DFT results

C$_{10}$HgMn$_2$O$_{10}$ (P-1)
functional: GW (G0W0 from r²SCAN)
calculated minimum vertical band gap: 4.567 eV

Mo$_2$Cu$_3$ (P4/nmm), lattice parameters set to Ta$_2$Cu$_3$ values
functional: GGA-PBEsol
mean nearest-neighbour distance: 2.601 Å
average of the 12 shortest interatomic distances from the Mo site: 2.769 Å

Pu4BiN3 (Pm-3m)
functional: PET-OMat-S (machine-learned potential)
remark: without LO-TO splitting
highest-frequency Γ mode without LO–TO splitting: 252 cm⁻¹

Cs2HgPo2 (C2/m)
functional: mTASK
remark: doubtful
effective mass of electrons: 0.47 m_0

HfZrSi$_4$C$_6$ (Cm), ε$_{biax}$ = -1% in the (001) plane
functional: GGA-PBEsol
volume: 11.9 Å3/atom

Pb2Se3 (R-3c), +0.5% biaxial strain in the (0001) plane
functional: vdW-DF
density of electronic states g(E) within roughly 0.2 eV on either side of the Fermi level: 0.887 states/eV per atom

MgBeSi$_2$As$_4$ (I-4)
functional: HSE06 hybrid DFT
ΔH$_f$: -0.32 eV/atom

CSe$_2$ (Pbcn)
functional: HSE06+D3
remark: doubtful
effective mass of electrons: 1.24 m_0